* AgCuS2SiTe2Zn (C2, No. 5): M06-SX (remark: doubtful: it includes the strain energy of another functional's geometry) mixing energy relative to Cu2ZnSiS2Te2 and Ag2ZnSiS2Te2 in the Fmm2 structure 5.174 meV atom⁻¹